DFT results

compound & space group & case & theory & net spin magnetization integrated over the cell [μ_B] & maximum site-projected spin moment [μ_B] \\
\hline
LiF & I4/mmm & neutral F vacancy, under +0.5% of biaxial strain in the (001) plane, 32-atom cell & WC & 1 & 0.027 \\
SnO$_{2}$ (tin dioxide) & Cmmm & P-for-O substitution (site 2 of 2), doped with 6.25% phosphorus and biaxially strained by -2.4% in the (110) plane & PBE & 1 & 0.392 \\